formula, system, method, remark, result
alpha-cristobalite SiO2 (101) surface carrying 4.9 × 10¹⁴ single silanols/cm², "band of the antisymmetric C-H stretch of CH3 bonded to N (the higher in wavenumber of 2 such; 6 modes per cell) at the reacting site after the step O-H* + SiMe2(NMe2)2 → O-SiMe(NMe2)2* + CH4, supercell cross-section 1.6 nm²", GGA-PBEsol, the product may have lower forms, average length of the stretching bonds 1.104 Å
bare buckled-dimer Si(100)-p(2×2) surface, "band of the antisymmetric C-H stretch of CH3 bonded to C (mixed with the antisymmetric C-H stretch of CH3 bonded to N; 8 modes per cell) at the reacting site after the step Hf(NEtMe)4 → Hf(NEtMe)3* + NEtMe*, supercell cross-section 1.2 nm²", r2SCAN+rVV10, the product may have lower forms, average length of the stretching bonds 1.094 Å; Cartesian interatomic force constant along the bond 29.7 eV/Å²